Relaxed structures from a DFT study of Mn on Si's site at the 30° Shockley partial in Si (Fd-3m)

They can include metastable forms and reference structures, such as a clean host or a free molecule. Learned potentials proposed many of the starting structures, and made any amorphous part.

The defect in the perfect supercell (MnSi575, net moment 3 μB), relaxed in r2SCAN:
576
Lattice="20.0042 -18.8602 0 20.0042 18.8602 0 0 0 15.3993" pbc="T T T"
Si 22.225 -15.72 0.001
Si 22.225 -13.362 0.003
Si 17.782 -12.572 0
Si 24.447 -12.578 0.005
Si 17.782 -10.215 0.001
Si 24.445 -10.22 0.008
Si 13.336 -9.43 -0.001
Si 20.005 -9.429 0.003
Si 26.667 -9.437 0.012
Si 13.337 -7.072 0
Si 20.006 -7.072 0.003
Si 26.653 -7.08 0.021
Si 8.89 -6.287 -0.001
Si 15.559 -6.286 0.001
Si 22.229 -6.286 0.004
Si 28.874 -6.298 0.035
Si 8.891 -3.93 -0.001
Si 15.56 -3.929 0.002
Si 22.229 -3.929 0.002
Si 11.114 -3.144 0.001
Si 17.783 -3.143 0.002
Si 24.453 -3.144 0.001
Si 4.444 -0.789 -0.001
Si 11.114 -0.787 0.002
Si 17.783 -0.786 0.003
Si 24.452 -0.786 0
Si 6.667 -0.005 0.001
Si 13.337 -0.001 0.003
Si 20.005 0 0.002
Si 6.665 2.351 0.003
Si 13.336 2.356 0.004
Si 20.004 2.358 0.001
Si 8.888 3.134 0.005
Si 15.558 3.143 0.003
Si 22.227 3.143 0
Si 8.885 5.488 0.009
Si 15.557 5.501 0.005
Si 22.226 5.501 -0.001
Si 11.108 6.266 0.014
Si 17.779 6.287 0.002
Si 11.105 8.617 0.022
Si 17.777 8.645 0
Si 13.333 9.38 0.037
Si 20 9.43 -0.001
Si 13.29 11.711 0.063
Si 18.892 -15.718 1.923
Si 18.892 -13.36 1.925
Si 25.558 -13.364 1.93
Si 14.447 -12.572 1.923
Si 21.114 -12.575 1.927
Si 14.448 -10.215 1.924
Si 21.113 -10.217 1.929
Si 27.779 -10.223 1.937
Si 10.001 -9.43 1.923
Si 16.671 -9.429 1.926
Si 23.335 -9.432 1.932
Si 10.002 -7.073 1.923
Si 16.671 -7.072 1.926
Si 23.33 -7.074 1.935
Si 12.225 -6.287 1.925
Si 18.894 -6.286 1.928
Si 25.549 -6.288 1.941
Si 5.555 -3.93 1.922
Si 12.226 -3.93 1.926
Si 18.894 -3.929 1.928
Si 25.565 -3.931 1.925
Si 32.23 -3.943 1.902
Si 7.779 -3.146 1.924
Si 14.448 -3.144 1.927
Si 21.117 -3.143 1.927
Si 27.792 -3.148 1.918
Si 34.448 -3.147 1.913
Si 1.11 -0.788 1.921
Si 7.779 -0.789 1.926
Si 14.448 -0.787 1.928
Si 21.117 -0.786 1.926
Si 27.787 -0.79 1.92
Si 34.451 -0.788 1.915
Si 3.333 -0.003 1.924
Si 10.002 -0.005 1.928
Si 16.671 0 1.928
Si 23.34 0 1.924
Si 30.011 -0.008 1.909
Si 36.673 -0.001 1.918
Si 3.333 2.355 1.926
Si 10.001 2.351 1.93
Si 16.67 2.357 1.929
Si 23.338 2.357 1.924
Si 30.009 2.353 1.914
Si 36.674 2.357 1.92
Si 5.555 3.139 1.928
Si 12.224 3.134 1.933
Si 18.892 3.144 1.927
Si 25.561 3.143 1.922
Si 32.23 3.144 1.918
Si 12.225 5.488 1.938
Si 18.891 5.501 1.926
Si 25.561 5.5 1.922
Si 32.229 5.502 1.921
Si 7.777 6.28 1.933
Si 14.451 6.262 1.943
Si 21.114 6.287 1.924
Si 27.783 6.287 1.92
Si 21.113 8.644 1.923
Si 27.783 8.645 1.922
Si 9.996 9.42 1.94
Si 16.662 9.428 1.925
Si 23.336 9.43 1.923
Si 16.648 11.788 1.908
Si 23.335 11.787 1.921
Si 18.878 12.572 1.915
Si 25.558 12.573 1.922
Si 18.887 14.929 1.915
Si 21.111 15.715 1.919
Si 29.995 -7.083 1.951
Si 32.216 -6.301 1.956
Si 14.452 8.611 1.954
Si 20.004 -16.503 3.848
Si 22.226 -15.718 3.85
Si 15.558 -13.359 3.847
Si 17.781 -12.573 3.849
Si 11.113 -10.215 3.847
Si 13.336 -9.429 3.849
Si 13.337 -7.072 3.85
Si 8.89 -6.287 3.848
Si 8.891 -3.93 3.849
Si 28.896 -3.933 3.848
Si 35.561 -3.93 3.838
Si 4.444 -3.145 3.847
Si 31.119 -3.147 3.828
Si 4.445 -0.788 3.848
Si 24.451 -0.786 3.849
Si 31.118 -0.788 3.837
Si 37.785 -0.786 3.843
Si -0.001 -0.001 3.846
Si 26.675 -0.002 3.846
Si 33.34 0 3.839
Si 26.673 2.356 3.846
Si 33.34 2.358 3.843
Si 22.227 3.143 3.85
Si 28.896 3.142 3.84
Si 35.563 3.144 3.845
Si 22.226 5.501 3.849
Si 28.895 5.5 3.843
Si 24.448 6.286 3.847
Si 31.117 6.288 3.845
Si 24.448 8.644 3.847
Si 20.001 9.43 3.849
Si 26.67 9.431 3.846
Si 19.997 11.787 3.841
Si 26.672 11.788 3.846
Si 15.552 12.573 3.842
Si 22.222 12.573 3.844
Si 22.225 14.93 3.844
Si 17.779 15.716 3.841
Si 22.226 -13.361 3.852
Si 24.448 -12.576 3.855
Si 17.781 -10.216 3.851
Si 24.447 -10.218 3.857
Si 20.003 -9.43 3.853
Si 26.669 -9.433 3.86
Si 20.002 -7.072 3.855
Si 26.666 -7.075 3.862
Si 15.56 -6.286 3.852
Si 22.222 -6.286 3.859
Si 28.887 -6.291 3.869
Si 15.56 -3.929 3.852
Si 22.229 -3.929 3.852
Si 11.114 -3.145 3.851
Si 17.783 -3.143 3.853
Si 24.453 -3.143 3.85
Si 11.114 -0.789 3.853
Si 17.782 -0.785 3.853
Si 6.668 -0.002 3.85
Si 13.337 -0.004 3.854
Si 20.005 0 3.852
Si 6.667 2.355 3.853
Si 13.337 2.352 3.857
Si 20.004 2.358 3.852
Si 8.89 3.139 3.855
Si 15.562 3.133 3.86
Si 8.89 5.496 3.857
Si 15.563 5.487 3.865
Si 11.112 6.281 3.86
Si 17.78 6.287 3.852
Si 11.111 8.638 3.864
Si 17.778 8.645 3.85
Si 13.333 9.423 3.864
Si 13.333 11.781 3.868
Si 18.893 -15.716 5.772
Si 18.893 -13.359 5.774
Si 25.561 -13.36 5.779
Si 14.447 -12.572 5.772
Si 21.115 -12.573 5.777
Si 14.447 -10.215 5.774
Si 21.115 -10.216 5.778
Si 27.783 -10.217 5.784
Si 10.001 -9.429 5.772
Si 16.67 -9.429 5.776
Si 23.338 -9.43 5.781
Si 10.002 -7.072 5.773
Si 16.671 -7.072 5.778
Si 23.337 -7.073 5.782
Si 30.004 -7.074 5.79
Si 12.225 -6.287 5.775
Si 18.893 -6.286 5.78
Si 25.559 -6.287 5.786
Si 32.224 -6.283 5.777
Si 5.557 -3.93 5.771
Si 12.226 -3.93 5.776
Si 18.895 -3.929 5.778
Si 25.563 -3.929 5.776
Si 32.229 -3.926 5.756
Si 7.78 -3.144 5.774
Si 14.448 -3.145 5.777
Si 21.118 -3.143 5.777
Si 27.786 -3.144 5.773
Si 34.452 -3.141 5.763
Si 1.112 -0.786 5.771
Si 7.78 -0.787 5.775
Si 14.449 -0.788 5.779
Si 21.117 -0.786 5.777
Si 27.785 -0.786 5.771
Si 34.452 -0.784 5.765
Si 3.335 0 5.773
Si 10.003 -0.002 5.777
Si 16.672 -0.002 5.781
Si 23.34 0 5.774
Si 30.006 0.004 5.76
Si 36.675 0.001 5.768
Si 3.334 2.357 5.775
Si 10.003 2.355 5.779
Si 16.672 2.354 5.784
Si 23.339 2.357 5.774
Si 30.006 2.361 5.765
Si 36.675 2.359 5.77
Si 5.557 3.142 5.777
Si 12.225 3.141 5.781
Si 18.893 3.144 5.778
Si 25.561 3.143 5.771
Si 32.229 3.146 5.767
Si 12.225 5.498 5.784
Si 18.892 5.502 5.777
Si 25.56 5.5 5.772
Si 32.229 5.503 5.77
Si 7.779 6.285 5.782
Si 14.447 6.284 5.784
Si 21.115 6.287 5.775
Si 27.782 6.289 5.767
Si 14.446 8.642 5.788
Si 21.113 8.644 5.774
Si 27.782 8.646 5.77
Si 10.001 9.428 5.787
Si 16.668 9.431 5.776
Si 23.336 9.43 5.772
Si 16.671 11.789 5.766
Si 23.338 11.787 5.768
Si 18.893 12.575 5.769
Si 25.56 12.573 5.77
Si 18.893 14.932 5.766
Si 21.116 15.717 5.769
Si 20.006 -16.501 7.697
Si 22.228 -15.716 7.7
Si 15.559 -13.356 7.697
Si 22.228 -13.358 7.701
Si 17.782 -12.571 7.699
Si 24.451 -12.573 7.704
Si 11.113 -10.214 7.697
Si 17.782 -10.214 7.701
Si 24.451 -10.215 7.706
Si 13.336 -9.429 7.699
Si 20.005 -9.429 7.703
Si 26.673 -9.429 7.709
Si 13.336 -7.072 7.7
Si 20.007 -7.072 7.705
Si 26.675 -7.072 7.71
Si 8.889 -6.287 7.698
Si 15.559 -6.287 7.702
Si 22.231 -6.286 7.708
Si 28.897 -6.286 7.716
Si 8.891 -3.93 7.699
Si 15.56 -3.93 7.702
Si 22.23 -3.929 7.703
Si 28.898 -3.928 7.699
Si 35.566 -3.924 7.687
Si 4.447 -3.143 7.696
Si 11.114 -3.144 7.701
Si 17.784 -3.144 7.703
Si 24.453 -3.144 7.702
Si 31.118 -3.132 7.676
Si 4.447 -0.786 7.697
Si 11.114 -0.787 7.702
Si 17.784 -0.788 7.704
Si 24.451 -0.786 7.7
Si 31.117 -0.776 7.685
Si 37.788 -0.783 7.692
Si 0.002 0.002 7.695
Si 6.67 0 7.7
Si 13.337 -0.001 7.704
Si 20.006 0 7.702
Si 26.674 -0.001 7.697
Si 33.341 0.006 7.688
Si 6.669 2.357 7.702
Si 13.336 2.357 7.706
Si 20.005 2.358 7.702
Si 26.673 2.358 7.696
Si 33.341 2.362 7.692
Si 8.892 3.143 7.704
Si 15.558 3.146 7.708
Si 22.228 3.143 7.7
Si 35.564 3.147 7.694
Si 28.892 3.152 7.687
Si 8.892 5.501 7.706
Si 15.557 5.506 7.711
Si 22.227 5.501 7.7
Si 28.893 5.507 7.692
Si 11.114 6.287 7.709
Si 17.78 6.289 7.703
Si 24.449 6.287 7.697
Si 31.117 6.289 7.695
Si 11.113 8.645 7.711
Si 17.778 8.647 7.703
Si 24.448 8.644 7.697
Si 13.334 9.436 7.712
Si 20.002 9.431 7.699
Si 26.671 9.43 7.697
Si 13.34 11.794 7.687
Si 20.011 11.788 7.69
Si 26.671 11.787 7.697
Si 15.561 12.579 7.691
Si 22.232 12.574 7.693
Si 22.23 14.932 7.693
Si 17.785 15.72 7.691
Si 18.895 -15.713 9.622
Si 18.895 -13.356 9.624
Si 25.563 -13.359 9.629
Si 14.448 -12.57 9.621
Si 21.117 -12.572 9.626
Si 14.448 -10.213 9.623
Si 21.118 -10.214 9.628
Si 27.787 -10.215 9.633
Si 10.001 -9.43 9.622
Si 16.671 -9.428 9.625
Si 23.341 -9.429 9.631
Si 10.001 -7.072 9.623
Si 16.671 -7.072 9.627
Si 23.347 -7.072 9.634
Si 30.016 -7.069 9.64
Si 12.224 -6.287 9.625
Si 18.894 -6.286 9.629
Si 25.573 -6.286 9.639
Si 32.232 -6.265 9.597
Si 5.557 -3.93 9.622
Si 12.225 -3.93 9.626
Si 18.895 -3.929 9.628
Si 25.567 -3.929 9.627
Si 32.232 -3.909 9.596
Si 7.78 -3.144 9.624
Si 14.448 -3.144 9.627
Si 21.118 -3.143 9.627
Si 27.791 -3.146 9.628
Si 34.457 -3.133 9.609
Si 1.115 -0.783 9.62
Si 7.78 -0.787 9.625
Si 14.448 -0.787 9.628
Si 21.117 -0.785 9.627
Si 27.786 -0.786 9.622
Si 34.455 -0.777 9.612
Si 3.337 0.002 9.622
Si 10.003 -0.001 9.627
Si 16.671 0 9.628
Si 23.34 0 9.625
Si 30.001 0.022 9.601
Si 36.678 0.006 9.617
Si 3.336 2.359 9.624
Si 10.003 2.357 9.629
Si 16.67 2.358 9.63
Si 23.339 2.357 9.624
Si 30.003 2.374 9.611
Si 36.677 2.363 9.619
Si 5.559 3.144 9.626
Si 12.225 3.144 9.63
Si 18.893 3.144 9.627
Si 25.562 3.143 9.622
Si 32.229 3.15 9.616
Si 12.225 5.503 9.634
Si 18.892 5.502 9.627
Si 25.561 5.501 9.622
Si 32.23 5.506 9.62
Si 7.781 6.288 9.631
Si 14.444 6.298 9.638
Si 21.115 6.287 9.625
Si 27.783 6.287 9.621
Si 21.114 8.645 9.624
Si 27.783 8.645 9.622
Si 14.438 8.663 9.647
Si 10.005 9.434 9.636
Si 16.666 9.437 9.629
Si 23.337 9.43 9.623
Si 16.688 11.795 9.607
Si 23.337 11.788 9.622
Si 18.906 12.579 9.614
Si 25.56 12.573 9.623
Si 18.901 14.936 9.614
Si 21.121 15.72 9.618
Si 20.008 -16.498 11.546
Si 22.23 -15.714 11.549
Si 15.561 -13.354 11.546
Si 17.784 -12.57 11.549
Si 11.113 -10.215 11.547
Si 13.336 -9.429 11.549
Si 13.336 -7.072 11.55
Si 8.89 -6.287 11.548
Si 8.891 -3.93 11.549
Si 35.579 -3.911 11.53
Si 4.445 -3.144 11.547
Si 31.116 -3.098 11.504
Si 4.446 -0.786 11.548
Si 24.452 -0.786 11.55
Si 31.114 -0.75 11.52
Si 37.793 -0.776 11.541
Si 0.006 0.005 11.544
Si 6.669 -0.001 11.55
Si 26.675 0 11.547
Si 33.345 0.011 11.536
Si 26.673 2.357 11.547
Si 33.343 2.367 11.541
Si 22.227 3.144 11.549
Si 28.895 3.145 11.544
Si 35.566 3.15 11.544
Si 22.226 5.501 11.549
Si 28.895 5.502 11.546
Si 24.449 6.287 11.548
Si 31.118 6.288 11.546
Si 24.448 8.644 11.548
Si 20.001 9.431 11.549
Si 26.671 9.43 11.547
Si 13.364 11.849 11.497
Si 20 11.789 11.547
Si 26.671 11.788 11.547
Si 15.584 12.594 11.528
Si 22.224 12.574 11.547
Si 22.226 14.931 11.546
Si 17.794 15.728 11.537
Si 22.229 -13.356 11.551
Si 24.452 -12.572 11.553
Si 17.783 -10.214 11.55
Si 24.454 -10.213 11.556
Si 20.006 -9.429 11.552
Si 26.679 -9.429 11.56
Si 20.007 -7.072 11.553
Si 26.697 -7.07 11.566
Si 15.559 -6.287 11.551
Si 22.23 -6.286 11.555
Si 28.938 -6.29 11.587
Si 15.56 -3.929 11.552
Si 22.23 -3.929 11.552
Si 28.91 -3.93 11.553
Si 11.114 -3.144 11.55
Si 17.783 -3.143 11.552
Si 24.454 -3.144 11.552
Si 11.114 -0.787 11.551
Si 17.783 -0.786 11.552
Si 13.337 -0.001 11.553
Si 20.005 0 11.551
Si 6.669 2.357 11.551
Si 13.336 2.357 11.554
Si 20.005 2.358 11.551
Si 8.892 3.143 11.553
Si 15.558 3.144 11.554
Si 8.892 5.501 11.556
Si 15.557 5.503 11.556
Si 11.115 6.293 11.558
Si 17.779 6.289 11.552
Si 17.778 8.647 11.552
Si 11.113 8.653 11.565
Si 13.323 9.476 11.578
Si 32.268 -3.865 13.381
Si 18.9 -15.709 13.472
Si 18.897 -13.353 13.474
Si 25.553 -13.37 13.479
Si 14.448 -12.572 13.472
Si 21.119 -12.57 13.476
Si 14.448 -10.215 13.473
Si 21.118 -10.214 13.477
Si 27.767 -10.241 13.488
Si 10.001 -9.43 13.472
Si 16.671 -9.429 13.475
Si 23.341 -9.429 13.48
Si 10.002 -7.072 13.473
Si 16.671 -7.072 13.476
Si 23.343 -7.072 13.479
Si 29.979 -7.135 13.547
Si 12.225 -6.287 13.475
Si 18.894 -6.286 13.477
Si 25.569 -6.287 13.483
Mn 32.231 -6.267 13.493
Si 5.556 -3.93 13.472
Si 12.225 -3.93 13.475
Si 18.895 -3.929 13.477
Si 25.566 -3.93 13.476
Si 7.779 -3.144 13.474
Si 14.448 -3.144 13.476
Si 21.118 -3.143 13.477
Si 27.79 -3.146 13.473
Si 34.478 -3.107 13.45
Si 1.11 -0.788 13.471
Si 7.779 -0.787 13.475
Si 14.448 -0.787 13.477
Si 21.117 -0.786 13.476
Si 27.787 -0.788 13.471
Si 34.47 -0.757 13.46
Si 3.332 -0.004 13.473
Si 10.002 -0.002 13.476
Si 16.671 0 13.477
Si 23.34 0 13.474
Si 30.01 -0.002 13.464
Si 36.689 0.018 13.466
Si 3.331 2.353 13.474
Si 10.002 2.356 13.478
Si 16.67 2.357 13.478
Si 23.339 2.357 13.474
Si 30.008 2.357 13.469
Si 36.682 2.371 13.469
Si 5.553 3.135 13.477
Si 12.225 3.142 13.479
Si 18.892 3.144 13.476
Si 25.562 3.143 13.472
Si 32.23 3.145 13.468
Si 12.223 5.5 13.482
Si 18.891 5.502 13.476
Si 25.561 5.501 13.472
Si 32.229 5.502 13.47
Si 7.771 6.267 13.483
Si 14.444 6.292 13.479
Si 21.114 6.287 13.474
Si 27.783 6.288 13.471
Si 21.113 8.645 13.474
Si 27.783 8.645 13.472
Si 14.44 8.652 13.486
Si 9.985 9.389 13.499
Si 16.664 9.433 13.476
Si 23.336 9.43 13.472
Si 16.655 11.79 13.469
Si 23.336 11.787 13.472
Si 18.882 12.574 13.471
Si 25.559 12.573 13.472
Si 18.889 14.931 13.467
Si 21.113 15.715 13.47
Si 20.003 -16.504 15.397
Si 15.559 -13.358 15.397
Si 11.113 -10.215 15.397
Si 28.906 -3.94 15.392
Si 35.547 -3.935 15.383
Si 31.138 -3.178 15.355
Si 4.443 -3.145 15.397
Si 31.125 -0.805 15.381
Si 37.783 -0.789 15.392
Si 26.675 -0.002 15.396
Si 33.343 -0.002 15.388
Si 26.673 2.356 15.396
Si 33.34 2.357 15.393
Si 28.895 3.144 15.393
Si 35.563 3.144 15.395
Si 28.895 5.502 15.395
Si 24.449 6.287 15.397
Si 31.117 6.287 15.395
Si 24.448 8.644 15.397
Si 26.671 9.43 15.396
Si 19.998 11.788 15.394
Si 26.671 11.788 15.397
Si 15.506 12.565 15.378
Si 22.222 12.573 15.396
Si 22.225 14.93 15.395
Si 17.771 15.711 15.39
Si 20.002 18.857 15.396
